clean c-TaN(100) with a distorted structure, Br atom (bonded to Ta of the surface; one of 2 alike) of reacted Br2 (split into 2 × Br (on Ta)), θ = 0.65 nm⁻² by r2SCAN on r2SCAN+rVV10 geometries (remark: the thin slab distorts; the surface is metastable, as it has a lower form; other products may be lower) => Bader charge of Br (ground state) -0.61 e, Bader charge of Br (with the core hole, counting its charge) 0.02 e, adsorbate's gain of Bader electrons with the core hole (which overstates the charge transfer) 0.41